DFT results

| crystal | symmetry | method | average distance from the Co site to its first coordination shell [Å] |
|---|---|---|---|
| monoclinic RuCo3N | C2, monoclinic | DFT-PBE | 1.857 |
| monoclinic Co3Sn3Si | Cm, monoclinic | DFT-r2SCAN | 2.580 |
| monoclinic Ag2CoSn | Pm, monoclinic | DFT-PBE | 2.825 |